First-principles data

Task: estimate the r2SCAN on r2SCAN+rVV10 geometries result for a Hf atom (in ClHf; bonded to Cl, and to 4 O of the surface) of the adsorbed product of the step O-H* + (O)2HfCl2* → (O)3HfCl* + HCl (earlier: HfCl4 binds at O-H and loses Cl as HCl, then the grafted group loses Cl as HCl to another O-H) on hydroxylated monoclinic HfO2(001), with 7.6 bridging OH per nm² (coverage 0.95 per nm²) (remark: the product may have lower forms).
Answer: ground-state q_Bader(Hf) 2.49 e, q_Bader(Hf) with the core hole (hole charge included) 2.60 e and ΔN_Bader of the adsorbate (core-hole state minus ground state, overestimates charge transfer) 0.65